Relaxed structures from a DFT study of an ordered monolayer of the phosphonic acid C4H11O3P (R-PO(OH)2 → RPO3H* + ½ H2, R = butyl) on bare Ti(0001)

They can include metastable forms, forms that only their symmetry keeps from distorting, and reference structures, such as a clean host or a free molecule. Many lattices were held, and may come from another functional. Learned potentials proposed many of the starting structures, and made any amorphous part.

A slab (4 C, 10 H, 3 O, 1 P and 12 Ti atoms), relaxed in rev-vdW-DF2 with the first 6 atoms held:
30
Lattice="4.3914 2.5354 0 -4.3914 2.5354 0 0 0 36" pbc="T T F"
Ti -2.928 1.69 1
Ti 0 1.69 1
Ti 2.928 1.69 1
Ti -1.464 0.845 3.313
Ti 1.464 0.845 3.313
Ti 0 3.381 3.313
Ti 0.125 1.766 5.648
Ti 1.351 4.226 5.63
Ti -1.392 4.058 5.759
Ti -1.501 0.896 7.656
Ti -3.057 3.273 7.822
Ti 0.018 3.306 8.275
O 1.759 2.297 9.22
O -0.542 3.766 10.253
H -1.136 1.634 10.351
P 2.619 2.098 10.53
O -1.421 1.006 11.089
H -3.183 2.973 11.403
C 1.619 1.374 11.821
H 0.771 2.058 11.99
H -1.122 3.007 12.904
C -2.01 3.626 13.122
H 2.748 2.038 13.56
H -3.256 1.953 13.67
C -2.898 2.894 14.13
H 0.591 0.968 14.325
H -1.299 1.952 15.275
C -2.18 2.594 15.444
H -1.826 3.522 15.925
H -2.839 2.077 16.158

A slab (4 C, 10 H, 3 O, 1 P and 12 Ti atoms), relaxed in rev-vdW-DF2 with the first 6 atoms held:
30
Lattice="4.3914 2.5354 0 -4.3914 2.5354 0 0 0 36" pbc="T T F"
Ti -2.928 1.69 1
Ti 0 1.69 1
Ti 2.928 1.69 1
Ti -1.464 0.845 3.313
Ti 1.464 0.845 3.313
Ti 0 3.381 3.313
Ti 0.006 1.537 5.647
Ti -2.878 1.776 5.63
Ti 2.749 1.693 5.757
Ti 0.065 3.374 7.658
Ti -1.492 0.993 7.816
Ti 1.395 0.849 8.271
O 4.039 2.387 9.219
O -2.318 3.635 10.25
H 0.525 2.7 10.355
P -0.957 4.277 10.527
O 0.123 3.26 11.095
H -1.739 1.24 11.393
C 3.291 2.976 11.811
H -0.097 0.871 11.965
H 1.768 1.885 12.911
C 2.698 2.444 13.121
H -2.717 1.741 13.61
H -0.992 4.264 13.589
C 2.386 3.582 14.095
H -1.085 1.632 14.279
H 0.875 2.523 15.256
C 1.813 3.081 15.419
H 2.519 2.402 15.926
H 1.592 3.912 16.107

A slab (4 C, 10 H, 3 O, 1 P and 12 Ti atoms), relaxed in rev-vdW-DF2 with the first 6 atoms held:
30
Lattice="4.3914 2.5354 0 -4.3914 2.5354 0 0 0 36" pbc="T T F"
Ti -2.928 1.69 1
Ti 0 1.69 1
Ti 2.928 1.69 1
Ti -1.464 0.845 3.313
Ti 1.464 0.845 3.313
Ti 0 3.381 3.313
Ti 0 1.62 5.613
Ti -2.864 1.84 5.674
Ti 2.766 1.784 5.75
Ti 0.024 3.369 7.674
Ti -1.448 1.031 7.888
Ti 1.372 0.954 8.079
O -0.074 4.827 9.261
O -2.114 3.697 10.35
O -1.818 1.141 10.433
H -1.793 2.719 10.42
P 3.334 2.369 10.475
H 0.661 2.736 11.79
H -3.659 2.749 11.941
C -0.202 4.708 12.048
C 0.091 3.293 12.552
H -0.857 2.744 12.707
H 3.562 2.714 12.779
H 1.817 3.904 13.691
H 1.743 1.356 13.784
C 0.872 3.357 13.869
C 1.174 1.992 14.481
H 0.305 3.968 14.596
H 0.244 1.455 14.732
H 1.763 2.088 15.407

A slab (4 C, 10 H, 3 O, 1 P and 12 Ti atoms), relaxed in rev-vdW-DF2 with the first 6 atoms held:
30
Lattice="4.3914 2.5354 0 -4.3914 2.5354 0 0 0 36" pbc="T T F"
Ti -2.928 1.69 1
Ti 0 1.69 1
Ti 2.928 1.69 1
Ti -1.464 0.845 3.313
Ti 1.464 0.845 3.313
Ti 0 3.381 3.313
Ti -0.064 1.778 5.63
Ti 1.46 4.069 5.647
Ti -1.284 4.243 5.759
Ti 1.405 0.854 7.649
Ti -1.433 0.999 7.832
Ti 0.079 3.396 8.247
O 1.812 2.413 9.248
O -0.614 3.627 10.2
H -3.459 2.694 10.263
P 2.42 1.718 10.529
O -3.04 3.197 11.039
H -1.498 1.296 11.469
C 2.627 2.854 11.909
H 0.546 3.298 12.329
H 3.529 2.504 12.439
C 1.447 2.98 12.879
H 1.216 1.989 13.309
H -2.477 2.433 13.578
C 1.755 3.964 14.01
H -1.682 1.146 14.492
H -0.321 4.286 14.611
C 0.647 4.009 15.061
H 0.516 3.023 15.538
H -3.523 2.203 15.855

A slab (12 Ti atoms), relaxed in rev-vdW-DF2 with the first 6 atoms held:
12
Lattice="4.3914 2.5354 0 -4.3914 2.5354 0 0 0 36" pbc="T T F"
Ti -2.928 1.69 1
Ti 0 1.69 1
Ti 2.928 1.69 1
Ti -1.464 0.845 3.313
Ti 1.464 0.845 3.313
Ti 0 3.381 3.313
Ti -2.915 1.725 5.688
Ti 0.027 1.658 5.689
Ti 2.888 1.677 5.683
Ti 0 3.381 7.797
Ti 2.93 3.374 7.819
Ti -2.923 3.378 7.885

A slab (8 C, 20 H, 6 O, 2 P and 28 Ti atoms), relaxed in rev-vdW-DF2 with the first 14 atoms held:
64
Lattice="-10.2465 2.5354 0 0 -5.0707 0 0 0 36" pbc="T T F"
Ti -5.855 -3.381 1
Ti -2.928 -3.381 1
Ti 0 -3.381 1
Ti -7.319 -0.845 1
Ti -4.391 -0.845 1
Ti -1.464 -0.845 1
Ti -8.783 1.69 1
Ti -1.464 -4.226 3.313
Ti -8.783 -1.69 3.313
Ti -5.855 -1.69 3.313
Ti -2.928 -1.69 3.313
Ti 0 -1.69 3.313
Ti -7.319 0.845 3.313
Ti -4.391 0.845 3.313
Ti -7.378 -0.994 5.646
Ti -1.402 -0.983 5.616
Ti -4.452 -0.722 5.61
Ti -5.785 -3.386 5.692
Ti -3.046 -3.439 5.725
Ti -10.142 -0.796 5.716
Ti -8.87 1.755 5.737
Ti -1.464 -4.245 7.685
Ti -2.989 -1.521 7.69
Ti -7.293 0.736 7.708
Ti -5.773 -1.618 7.783
Ti -0.021 -1.679 7.965
Ti -8.86 -1.648 8.173
Ti -4.472 0.811 8.32
O -1.782 -2.623 9.125
O -6.353 -3.097 9.219
O -8.409 -1.94 10.195
O -3.735 -3.855 10.256
P -2.539 -2.931 10.482
P -7.202 -2.824 10.524
H -3.331 -0.883 10.478
H -8.047 0.24 10.488
H -0.854 -4.428 11.032
O -2.942 -1.538 11.133
O -7.61 0.848 11.158
H -5.751 -1.162 11.276
H -0.133 -1.853 11.493
C -1.368 -3.651 11.631
C -6.129 -2.089 11.748
H -5.269 -2.772 11.846
C -0.366 -2.648 12.227
H -1.941 -4.177 12.415
H -9.659 -0.638 12.4
H -7.662 -1.16 12.972
C -6.762 -1.784 13.107
H -1.815 -1.52 13.375
H -9.88 2.324 13.383
C -0.844 -2.019 13.537
H -5.462 -0.113 13.521
H -7.089 -2.723 13.589
C -5.777 -1.049 14.02
H -4.861 -1.658 14.134
C -10.075 1.51 14.1
H -1.026 -2.825 14.273
H -9.11 1.017 14.302
H -0.18 -0.574 15.041
H -7.267 -0.101 15.3
C -6.371 -0.738 15.392
H -6.675 -1.662 15.911
H -5.651 -0.212 16.038

A slab (8 C, 20 H, 6 O, 2 P and 28 Ti atoms), relaxed in rev-vdW-DF2 with the first 14 atoms held:
64
Lattice="-10.2465 2.5354 0 0 -5.0707 0 0 0 36" pbc="T T F"
Ti -5.855 -3.381 1
Ti -2.928 -3.381 1
Ti 0 -3.381 1
Ti -7.319 -0.845 1
Ti -4.391 -0.845 1
Ti -1.464 -0.845 1
Ti -8.783 1.69 1
Ti -1.464 -4.226 3.313
Ti -8.783 -1.69 3.313
Ti -5.855 -1.69 3.313
Ti -2.928 -1.69 3.313
Ti 0 -1.69 3.313
Ti -7.319 0.845 3.313
Ti -4.391 0.845 3.313
Ti -0.006 -3.468 5.628
Ti -1.535 -0.886 5.643
Ti -4.29 -0.751 5.59
Ti -5.982 -3.525 5.709
Ti -7.458 -0.87 5.716
Ti -8.795 1.704 5.702
Ti -3.073 -3.235 5.779
Ti -5.673 -1.673 7.642
Ti -0.109 -1.79 7.719
Ti -1.512 -4.204 7.812
Ti -4.555 0.801 7.919
Ti -8.91 -1.747 7.959
Ti -2.925 -1.572 8.015
Ti -7.518 0.707 7.978
O -2.964 0.264 9.316
O -8.005 -2.859 9.585
O -5.501 -2.898 9.654
H -4.173 -2.425 10.174
O -3.222 -2.017 10.259
P -6.78 -2.459 10.436
O -6.752 -0.895 10.643
P -3.206 -0.464 10.694
H -5.797 -0.527 10.911
H -1.069 -3.442 11.086
H -0.952 -0.861 11.124
O -4.478 -0.068 11.393
C -1.738 -0.331 11.698
C -1.274 -3.983 12.03
H -6.922 0.825 12.016
C -6.832 -3.155 12.093
H -9.366 0.334 12.149
H -9.539 -2.162 12.324
H -4.699 -3.007 12.467
H -7.772 -2.787 12.536
H -2.068 -3.427 12.561
H -1.941 -0.916 12.614
C -10.245 -1.512 12.868
C -5.643 -2.747 12.974
H -5.64 -1.653 13.125
C -9.594 -0.156 13.11
H -0.006 -2.023 13.689
H -8.65 -0.259 13.671
H -0.206 -4.551 13.831
H -5.712 0.524 14.163
C -5.675 -3.454 14.33
H -3.526 -3.417 14.68
H -6.605 -3.187 14.866
C -4.457 -3.104 15.183
H -4.392 -2.017 15.356
H -4.49 -3.599 16.165

A slab (8 C, 20 H, 6 O, 2 P and 28 Ti atoms), relaxed in rev-vdW-DF2 with the first 14 atoms held:
64
Lattice="-10.2465 2.5354 0 0 -5.0707 0 0 0 36" pbc="T T F"
Ti -5.855 -3.381 1
Ti -2.928 -3.381 1
Ti 0 -3.381 1
Ti -7.319 -0.845 1
Ti -4.391 -0.845 1
Ti -1.464 -0.845 1
Ti -8.783 1.69 1
Ti -1.464 -4.226 3.313
Ti -8.783 -1.69 3.313
Ti -5.855 -1.69 3.313
Ti -2.928 -1.69 3.313
Ti 0 -1.69 3.313
Ti -7.319 0.845 3.313
Ti -4.391 0.845 3.313
Ti -5.957 -3.394 5.563
Ti -2.797 -3.334 5.622
Ti -10.165 -0.908 5.621
Ti -1.557 -0.843 5.658
Ti -8.695 1.823 5.707
Ti -4.356 -1.023 5.777
Ti -7.376 -0.725 5.75
Ti -4.428 1.005 7.583
Ti -10.221 0.811 7.67
Ti -1.34 -4.266 7.779
Ti -5.977 -1.846 7.904
Ti -7.366 0.926 8.038
Ti -2.825 -1.881 8.067
Ti -8.837 -1.674 8.271
O -2.959 -3.875 9.157
O -5.882 -1.694 10.015
O -3.421 -1.091 10.132
O -8.446 -1.434 10.241
H -4.417 -1.393 10.212
P -3.271 0.478 10.525
O -6.94 0.574 10.467
P -7.067 -1.01 10.74
H -5.97 0.884 10.692
H -0.952 -2.629 11.014
H -1.02 -0.015 11.045
O -4.515 0.989 11.198
C -1.821 -4.529 11.568
C -1.351 -3.114 11.926
H -2.204 -2.503 12.271
H -4.864 -2.032 12.402
H -9.457 1.171 12.384
C -6.929 -1.391 12.499
H -2.093 -0.029 12.476
H -7.406 -2.387 12.577
H -9.732 -1.333 12.667
C -0.266 -3.167 13.004
C -5.51 -1.452 13.082
H -7.568 -0.687 13.056
H -5.087 -0.435 13.151
C -9.894 0.733 13.299
H -0.4 -1.097 13.683
H -0.691 -3.595 13.932
H -9.1 0.662 14.062
H -3.442 -2.869 14.313
H -5.942 -3.131 14.37
C -5.483 -2.127 14.455
C -4.06 -2.261 14.996
H -3.578 -1.272 15.093
H -6.108 -1.559 15.169
H -4.042 -2.74 15.986

A slab (8 C, 20 H, 6 O, 2 P and 28 Ti atoms), relaxed in rev-vdW-DF2 with the first 14 atoms held:
64
Lattice="-10.2465 2.5354 0 0 -5.0707 0 0 0 36" pbc="T T F"
Ti -5.855 -3.381 1
Ti -2.928 -3.381 1
Ti 0 -3.381 1
Ti -7.319 -0.845 1
Ti -4.391 -0.845 1
Ti -1.464 -0.845 1
Ti -8.783 1.69 1
Ti -1.464 -4.226 3.313
Ti -8.783 -1.69 3.313
Ti -5.855 -1.69 3.313
Ti -2.928 -1.69 3.313
Ti 0 -1.69 3.313
Ti -7.319 0.845 3.313
Ti -4.391 0.845 3.313
Ti -2.899 -3.517 5.614
Ti -8.828 1.597 5.57
Ti -5.739 -3.287 5.708
Ti -0.107 -3.275 5.657
Ti -7.229 -0.942 5.656
Ti -4.517 -0.768 5.709
Ti -1.325 -0.737 5.734
Ti -8.809 -1.754 7.605
Ti -2.943 -1.687 7.601
Ti -7.352 0.863 7.693
Ti -4.235 0.98 7.95
Ti -1.413 -4.04 8.149
Ti -5.892 -1.845 8.217
Ti -10.106 0.769 8.155
O -6.038 1.294 9.292
H -2.59 -2.224 10.037
O -1.282 -4.49 10.115
O -6.077 -1.104 10.228
O -10.205 0.901 10.179
O -4.065 0.481 10.43
P -5.653 0.332 10.462
H -3.537 -0.366 10.615
P -1.059 -0.772 10.794
O -2.47 -1.584 10.851
H -6.1 -2.946 11.899
C -6.191 1.03 12.027
H -7.263 0.795 12.15
H -9.978 -1.133 12.238
H -8.897 -2.515 12.41
C -0.761 -0.478 12.543
C -9.83 -2.07 12.805
H -0.613 -1.459 13.029
H -1.694 -0.05 12.953
H -4.277 0.651 12.964
C -5.348 0.533 13.211
H -5.516 -0.55 13.362
H -8.676 0.152 14.077
H -7.567 -1.232 14.208
C -9.673 -1.769 14.296
H -5.377 -2.716 14.362
C -5.629 1.288 14.511
C -8.517 -0.816 14.581
H -0.371 -3.873 14.679
H -6.707 1.254 14.741
H -9.524 2.357 14.85
H -3.747 0.766 15.481
H -8.4 -0.62 15.658
C -4.83 0.728 15.686
H -5.094 -0.325 15.877
H -5.016 -3.779 16.612

A slab (8 C, 20 H, 6 O, 2 P and 28 Ti atoms), relaxed in rev-vdW-DF2 with the first 14 atoms held:
64
Lattice="-10.2465 2.5354 0 0 -5.0707 0 0 0 36" pbc="T T F"
Ti -5.855 -3.381 1
Ti -2.928 -3.381 1
Ti 0 -3.381 1
Ti -7.319 -0.845 1
Ti -4.391 -0.845 1
Ti -1.464 -0.845 1
Ti -8.783 1.69 1
Ti -1.464 -4.226 3.313
Ti -8.783 -1.69 3.313
Ti -5.855 -1.69 3.313
Ti -2.928 -1.69 3.313
Ti 0 -1.69 3.313
Ti -7.319 0.845 3.313
Ti -4.391 0.845 3.313
Ti -0.018 -3.468 5.632
Ti -4.391 -0.973 5.63
Ti -8.714 1.582 5.637
Ti -5.948 -3.344 5.686
Ti -7.229 -0.761 5.685
Ti -1.604 -0.696 5.657
Ti -2.781 -3.243 5.784
Ti -8.73 -1.749 7.685
Ti -0.095 -1.632 7.685
Ti -4.357 0.823 7.682
Ti -5.828 -1.656 7.878
Ti -1.256 -4.153 8.067
Ti -2.885 -1.393 8.066
Ti -7.253 0.904 8.095
O -4.438 -2.78 9.211
O -9.85 -0.566 9.224
O -7.777 0.659 10.081
H -7.975 -2.219 10.312
O -2.795 -1.351 10.41
P -3.616 -2.628 10.535
P -8.924 -0.274 10.47
H -2.876 0.262 10.591
O -2.59 -3.832 10.667
O -8.404 -1.665 11.045
H -0.421 -1.49 11.303
H -5.757 0.586 11.477
H -5.556 -1.948 11.668
C -9.887 0.443 11.808
C -4.729 -2.629 11.943
H -0.833 -3.855 12.232
C -5.269 1.063 12.346
H -9.225 1.157 12.326
H -4.426 0.415 12.65
C -0.274 -3.087 12.789
H -4.185 -2.162 12.783
H -7.128 -3.281 13.154
H -1.94 -1.772 13.178
H -7.211 -0.765 13.205
H -9.73 -1.078 13.352
C -6.27 1.184 13.498
C -1.221 -2.378 13.761
C -6.754 -0.17 14.012
H -2.568 -4.065 14.069
H -5.806 -3.32 14.326
H -0.649 -1.656 14.374
H -5.918 -0.756 14.427
C -1.97 -3.355 14.666
H -7.504 -0.05 14.811
H -1.27 -3.949 15.276
H -2.652 -2.833 15.356

A slab (4 C, 10 H, 3 O, 1 P and 16 Ti atoms), relaxed in rev-vdW-DF2 with the first 8 atoms held:
34
Lattice="5.8552 0 0 -2.9276 5.0707 0 0 0 36" pbc="T T F"
Ti 0 1.69 1
Ti 2.928 1.69 1
Ti -1.464 4.226 1
Ti 1.464 4.226 1
Ti 1.464 0.845 3.313
Ti 4.391 0.845 3.313
Ti 0 3.381 3.313
Ti 2.928 3.381 3.313
Ti -0.01 1.689 5.723
Ti 2.981 1.653 5.665
Ti -1.469 4.228 5.692
Ti 1.446 4.296 5.661
Ti 2.86 3.359 7.777
Ti 1.493 0.865 7.87
Ti 0.016 3.412 7.869
Ti 4.411 0.864 8.015
H 2.931 0.013 8.881
O -1.541 2.78 9.241
O -2.736 4.912 9.229
P -2.012 3.918 10.327
H 1.74 2.846 10.658
O -0.907 4.538 11.084
C 2.511 3.254 11.34
H 4.607 0.166 11.629
H 2.919 2.404 11.917
C 1.915 4.35 12.248
H 0.935 3.993 12.6
H -2.048 4.973 13.12
H -0.724 1.797 13.437
C 2.775 4.766 13.445
C 5.121 0.936 14.128
H 2.83 3.927 14.162
H 4.076 0.774 14.44
H -0.157 1.217 15.021

A slab (4 C, 10 H, 3 O, 1 P and 16 Ti atoms), relaxed in rev-vdW-DF2 with the first 8 atoms held:
34
Lattice="-5.8552 0 0 0 -5.0707 0 0 0 36" pbc="T T F"
Ti -2.928 -3.381 1
Ti 0 -3.381 1
Ti -4.391 -0.845 1
Ti -1.464 -0.845 1
Ti -4.391 -4.226 3.313
Ti -1.464 -4.226 3.313
Ti -2.928 -1.69 3.313
Ti 0 -1.69 3.313
Ti -2.986 -3.477 5.608
Ti -5.723 -3.274 5.647
Ti -1.429 -0.964 5.718
Ti -4.509 -0.725 5.746
Ti -1.438 -4.109 7.656
Ti -3.015 -1.729 7.732
Ti -4.404 -4.149 7.959
Ti -0.016 -1.832 8.187
O -2.687 -0.108 9.155
O -0.601 -1.274 10.078
H -0.882 -3.508 10.383
P -1.807 -0.396 10.437
O -1.366 -4.077 11.066
H -3.315 -2.016 11.168
H -4.484 -4.83 11.558
C -2.828 -1.166 11.688
C -3.871 -0.249 12.338
H -2.146 -1.6 12.441
H -5.344 -1.786 12.685
H -3.36 -4.515 12.895
C -4.784 -1.04 13.28
H -0.513 -4.614 13.374
H -4.16 -1.617 13.989
C -5.75 -0.146 14.057
H -5.201 -4.52 14.712
H -0.567 -0.741 14.696

A slab (4 C, 10 H, 3 O, 1 P and 16 Ti atoms), relaxed in rev-vdW-DF2 with the first 8 atoms held:
34
Lattice="-5.8552 0 0 0 -5.0707 0 0 0 36" pbc="T T F"
Ti -2.928 -3.381 1
Ti 0 -3.381 1
Ti -4.391 -0.845 1
Ti -1.464 -0.845 1
Ti -4.391 -4.226 3.313
Ti -1.464 -4.226 3.313
Ti -2.928 -1.69 3.313
Ti 0 -1.69 3.313
Ti -1.403 -0.948 5.61
Ti -4.519 -0.737 5.647
Ti -2.957 -3.501 5.716
Ti -5.728 -3.262 5.743
Ti -1.367 -4.266 7.728
Ti -2.957 -1.583 7.656
Ti -5.837 -1.621 7.955
Ti -4.369 -4.371 8.204
O -1.721 -2.647 9.142
O -3.749 -3.874 10.107
P -2.57 -2.952 10.442
H -3.522 -1.001 10.4
H -1.064 -4.565 11.145
O -3.037 -1.575 11.075
H -0.035 -2.066 11.274
C -1.468 -3.669 11.656
C -0.339 -2.726 12.11
H -5.303 -3.336 12.33
H -2.076 -4.027 12.505
H -5.031 -0.37 12.904
H -1.577 -1.268 13.125
C -0.685 -1.881 13.336
C -5.368 -0.99 13.751
H -4.503 -1.595 14.069
H -0.96 -2.551 14.173
H -5.638 -0.32 14.582
